Crystal & Space group & Functional & Result \\
\hline
La6SnBi2Te3 & C2/m & r²SCAN+rVV10 & mean La Bader volume 25.1 Å^3; mean Sn Bader volume 45.1 Å^3; mean Bi Bader volume 46.0 Å^3; mean Te Bader volume 44.4 Å^3 \\
Ti2MoIr & Fm-3m & r2SCAN & mean Ti Bader volume 9.3 Å^3; mean Mo Bader volume 18.1 Å^3; mean Ir Bader volume 23.4 Å^3 \\
Ti₂(PO₄)₂(SO₄) & Cc & r2SCAN & mean Ti Bader volume 6.8 Å^3; mean P Bader volume 2.8 Å^3; mean S Bader volume 3.4 Å^3; mean O Bader volume 15.9 Å^3 \\
Sc₂Pd₂Ga₃Al & Cm & r2SCAN & mean Sc Bader volume 11.7 Å^3; mean Pd Bader volume 23.5 Å^3; mean Ga Bader volume 18.0 Å^3; mean Al Bader volume 10.5 Å^3 \\
La₆AsSe₅ & C2/m & r²SCAN+rVV10 & mean La Bader volume 23.4 Å^3; mean As Bader volume 34.4 Å^3; mean Se Bader volume 33.0 Å^3 \\
MoOF4 & P21/c & r²SCAN+rVV10 & mean Mo Bader volume 8.7 Å^3; mean O Bader volume 16.9 Å^3; mean F Bader volume 14.4 Å^3 \\
ZrTi₂Al₂ & P4/mbm & r2SCAN & mean Zr Bader volume 19.8 Å^3; mean Ti Bader volume 13.7 Å^3; mean Al Bader volume 21.4 Å^3 \\
ThCr2Si2-type PuCo₂Si₂ & - & r2SCAN & mean Pu Bader volume 18.9 Å^3; mean Co Bader volume 13.1 Å^3; mean Si Bader volume 14.1 Å^3 \\
FeP₂O₇ & P2₁/c & r²SCAN+U & mean Fe Bader volume 7.3 Å^3; mean P Bader volume 2.8 Å^3; mean O Bader volume 16.4 Å^3 \\
ordered Mg₁.₅Zn₀.₅Ga & Ibam & r2SCAN & mean Mg Bader volume 7.4 Å^3; mean Zn Bader volume 19.6 Å^3; mean Ga Bader volume 36.5 Å^3 \\
MgFe4(PO4)4 & P-1 & r²SCAN+U & mean Mg Bader volume 4.7 Å^3; mean Fe Bader volume 11.5 Å^3; mean P Bader volume 2.8 Å^3; mean O Bader volume 17.4 Å^3 \\
KUVCl₆ & P3̄1c & r²SCAN+U+rVV10 & mean K Bader volume 21.4 Å^3; mean U Bader volume 21.9 Å^3; mean V Bader volume 11.5 Å^3; mean Cl Bader volume 34.0 Å^3 \\
HfFeRuSi & F-43m & r2SCAN & mean Hf Bader volume 11.6 Å^3; mean Fe Bader volume 12.4 Å^3; mean Ru Bader volume 17.2 Å^3; mean Si Bader volume 13.4 Å^3 \\
Ca₃Ge₂ & P4/mbm & r2SCAN & mean Ca Bader volume 16.8 Å^3; mean Ge Bader volume 40.3 Å^3 \\
Sr₁₆Ti₈O₃₁ & P1̄ & r²SCAN+U & mean Sr Bader volume 16.5 Å^3; mean Ti Bader volume 7.5 Å^3; mean O Bader volume 14.2 Å^3 \\
MnSbF₂ & R3̄m & r²SCAN+U+rVV10 & mean Mn Bader volume 10.3 Å^3; mean Sb Bader volume 38.1 Å^3; mean F Bader volume 15.6 Å^3 \\